tetragonal BaAgTeF [No. 129] by r²SCAN+rVV10 => crystal density 6.65 g/cm^3, E_compound − E_competing phases -57 meV per atom, cohesive energy 4.41 eV per atom
tetragonal In2TeSe2 [No. 109] by r²SCAN+rVV10 => mean atomic volume 33.9 Å³ per atom
tetragonal ZrRe2H4 [No. 88] by DFT (r2SCAN) => net magnetic moment μ 0.00 μB per atom
tetragonal AgFeSe2 [No. 115] by DFT (r2SCAN) => calculated band-gap energy 0.37 eV [observed: AgFeSe2 (chalcopyrite, I-42d): band gap 0.23 eV]
cubic Y2PtZn [No. 225] by DFT (r2SCAN) => E_compound − E_competing phases 41 meV per atom, total DOS at the Fermi energy 0.45 per eV per atom
hexagonal Sc3Ru3SiAs2 [No. 189] by DFT (r2SCAN) => electron-phonon resistivity at 300 K 20.4 micro-ohm cm
cubic NaCd3 [No. 221] by DFT-PBE => calculated band-gap energy 0.00 eV
hexagonal NbSeBr [No. 186] by DFT (r2SCAN) => electron band mass 0.67 m_0
orthorhombic LiLaSn2 [No. 63] by DFT (r2SCAN) => planar-surface αs 46 %, −ε1/ε2 at 555 nm 0.00, spectral reflectance at 555 nm 47 %, visible light transmission (VLT) at 10 nm film thickness 27 %, reflectance contrast between polarisations at 555 nm 7 points, intermediate principal plasma energy normalized to the largest 0.96
orthorhombic K3Sm(BO3)2 [No. 62] by DFT (r2SCAN) (remark: 4f moments left out) => net magnetic moment μ 0.00 μB per atom
orthorhombic CaPb2Cl6 [No. 71] by a fit to the RPA's screening (on r²SCAN's bands) => range-separation parameter μ 1.24 Å⁻¹
rhombohedral Sr2Pt [No. 166] by DFT-PBEsol => electrical resistivity of a square nanowire 8 nm wide at 300 K 54.4 micro-ohm cm